DFT results

crystal, space group, method, electronic permittivity by r2SCAN
rhombohedral O6RhScSr3, "R-3c, no. 167", DFT (r2SCAN), 4.50
CuIn3Se5, P1, DFT (r2SCAN), 8.56
CdGa4ON4, R3m, DFT (r2SCAN), 5.81
cubic Al4MgS8Zn, "F-43m, no. 216", DFT (r2SCAN), 5.45